Calculated properties

Q: What does PBEsol give for substitutional lead on the bismuth site in BiCl6Li2Rb (space group R-3) (1-in-4 replacement)?
A: The net spin magnetization integrated over the cell is 1 μB and the highest spin moment of any atom is 0.200 μB.

Task: estimate the PBEsol result for substitutional palladium on the aluminum site in YAP (yttrium monoaluminate) (with 25% palladium).
Answer: net spin magnetization integrated over the cell 1 μB and highest spin moment of any atom 0.541 μB